First-principles data

We ran rMS-RPBEl on rhombohedral PdBa2Se in R-3m, no. 166 and found that its energy of formation is -1.19 eV per atom.

We ran PBEsol+SOC on tetragonal MoZr2Cd in P4/mmm, no. 123 (remark: doubtful: it includes the strain energy of another functional's geometry) and found that its energy of formation is -0.12 eV per atom.

When tetragonal Sr3AsClBr2 in P4/mmm, no. 123 is calculated with PET-OMat-S (machine-learned potential), the energy of formation is -2.00 eV per atom.

We ran MACE-MPA-0 (machine-learned potential) on orthorhombic Al3Zn3Ti2 in Pmmm, no. 47 and found that its energy of formation is -0.36 eV per atom.

We ran HSE06 on AuGaClBr3 in P1 (remark: doubtful: it includes the strain energy of another functional's geometry) and found that its energy of formation is -0.79 eV per atom.

When monoclinic C12H14N2O2S4 in P2_1/c, no. 14 is calculated with TM (remark: doubtful: it includes the strain energy of another functional's geometry), the energy of formation is -0.19 eV per atom.

We ran MS-B86bl on tetragonal CuSrSe2 in P4/mmm, no. 123 and found that its energy of formation is -0.95 eV per atom.

We ran RPA@r²SCAN on monoclinic Li2C2N2SeS in Pm, no. 6 (remark: doubtful: it includes the strain energy of another functional's geometry) and found that its energy of formation is -0.37 eV per atom.

We ran r²SCAN+SOC on cubic Mo5MgTe8 in F-43m, no. 216 and found that its energy of formation is 0.06 eV per atom.

We ran rev-vdW-DF2 on monoclinic SnTa2HfSe8 in P2/m, no. 10 and found that its energy of formation is -0.81 eV per atom.

We ran vdW-DF-cx on triclinic GaInZnSe3Te in P1, no. 1 (P1 ordering, 67% unlike pairs) (remark: doubtful: it includes the strain energy of another functional's geometry) and found that its energy of formation is -0.50 eV per atom.

When trigonal ZrNa2F6 in P-31m, no. 162 is calculated with RPA@r²SCAN (remark: doubtful: it includes the strain energy of another functional's geometry), the energy of formation is -3.54 eV per atom.